{"formula": "Ba2Mg2AlGa", "sg": "No. 74", "xc": "WC", "remark": "doubtful: it includes the strain energy of another functional's geometry", "E_mix (ref. BaMgGa and BaMgAl, both P4/nmm) [meV per atom]": 1.756}